First-principles data

* reaction Rh(C2H4)2(acac)* → Rh(C2H4)2* + acac* on Rh(111) precovered with 11.4 Al per nm², 1.57 nm² cell, acac: acetylacetonate: harmonic transition-state theory on r²SCAN+rVV10//rev-vdW-DF2 (remark: the same calculation in rev-vdW-DF2 missed its lab check on clean surfaces' barriers; the surface itself rearranges; it may split as it lands; the layer has a lower arrangement that the search missed; the search may have missed a lower arrangement of the layer; the slab's lower magnetic state isn't used; may be too fast, as any rise to the separated fragments isn't counted) log10 of the forward rate constant in s⁻¹ (200 °C) 6.7, log10 of the forward rate constant in s⁻¹ (300 °C) 8.0, log10 of the forward rate constant in s⁻¹ (400 °C) 8.9
* *NH3 + *F → *NH2 + *HF on Ir(100): harmonic transition-state theory on rev-vdW-DF2 (remark: this method missed its lab check on barriers; a lower minimum lies just before the saddle) log10 of the forward rate constant in s⁻¹ (200 °C, per site at unit coverages) 4.5, log10 of the forward rate constant in s⁻¹ (300 °C, per site at unit coverages) 5.8, log10 of the forward rate constant in s⁻¹ (400 °C, per site at unit coverages) 6.7
* NH3* + O* → NH2* + OH* over Ru(10-15) at an O precoverage of 8.9 per nm², slab area 1.35 × 10⁻¹⁴ cm² per cell: harmonic transition-state theory on r²SCAN+rVV10//rev-vdW-DF2 (remark: the same calculation in rev-vdW-DF2 missed its lab check on clean surfaces' barriers; the layer rearranges into a higher form than its reference, and a lower one may exist; the search may have missed a lower arrangement of the layer) log10 of the forward rate constant in s⁻¹ (200 °C, per site at unit coverages) 0.5, log10 of the forward rate constant in s⁻¹ (300 °C, per site at unit coverages) 2.7, log10 of the forward rate constant in s⁻¹ (400 °C, per site at unit coverages) 4.2